DFT results

r2SCAN+rVV10 run on F-terminated m-HfO₂(1̄11) (18.3 F nm⁻²), surface F atom (bonded to Hf, and to Ta of the adsorbate; 0.1 Å above the adsorbate-free surface's top heavy atom) beside intact adsorbed TaCl5, coverage 0.76 per nm² (remark: the surface is metastable, as it has a lower form; partly dissociated, with a bond stretched by over 18%; a bond of the surface opens) finished: d(F–Hf) = 2.08 Å, F(surface)-Ta(adsorbate) bond distance = 2.07 Å
r2SCAN molecular dynamics run on Si(111), with one H on each top Si atom, then modified (added HF: 5.2 per nm²), recoil ejection of F from the surface, kick along the outward normal to the F atom, which has 1 F-Si bond to the surface and is outermost, 1.15 nm² cell at 0 K, one trajectory after a recoil of 8.741 eV finished: E_kin,⊥ of the F atom at 5.89 fs = 7.22 eV, E_kin,⊥ of the F atom at 12.63 fs = 5.05 eV, E_kin,⊥ of the F atom at 20.68 fs = 3.30 eV, E_kin,⊥ of the F atom at 29.68 fs = 2.17 eV, E_kin,⊥ of the F atom at 41.68 fs = 1.44 eV, E_kin,⊥ of the F atom at 55.18 fs = 1.04 eV